Simulation summary

Task: estimate the HSE result for substitutional K on the Ge site in GeSi3 (No. 115) (an ordered alloy) (remark: this method missed its lab check).
Answer: maximum stable charge state 1 e and lowest value of q among the stable charge states -1 e

Task: estimate the PBE0-D3(BJ) on r2SCAN+rVV10 geometries result for the reaction Si-O + HF → Si-F + H-O of one molecule with one Si-O bond in amorphous SiOₓ with x = 1.75 (modelled as Si40O70) (at the bond with the lowest transition state found) (remark: barely checked against measurements; the glass is a bond-switching model; probably about 0.2 eV too low, to judge by coupled cluster on molecules).
Answer: energy barrier relative to the most stable pre-reaction complex at the bond 0.69 eV

Q: What does LAK + Boltzmann transport with a constant mean free path give for GeHfIr (No. 62) (r2SCAN structure, axes b < a < c) (remark: not checked against measurements)?
A: The transverse ordinary magnetoresistance Δρ/ρ0 (three-axis mean, B × mean free path = 100 T·nm) is 1.0 %, the transverse ordinary magnetoresistance Δρ/ρ0 (three-axis mean, B × mean free path = 1000 T·nm) is 34 %, the longitudinal Lorentz-force magnetoresistance Δρ/ρ0 (three-axis mean, B × mean free path = 100 T nm) is 0.76 % and the longitudinal Lorentz-force magnetoresistance Δρ/ρ0 (three-axis mean, B × mean free path = 1000 T nm) is 20 %.

Q: What does r2SCAN+rVV10 give for (0001)-oriented α-quartz SiO2 taken from a bare surface of siloxane bridges to a loading of 2.8 adsorbed HBr per nm² (1.44 nm² cell) (remark: a rebuilt layer, which a real surface needn't reach)?
A: The vacuum-level shift ΔE_vac from the unmodified surface, with the slab-interior potential as reference is -0.17 eV.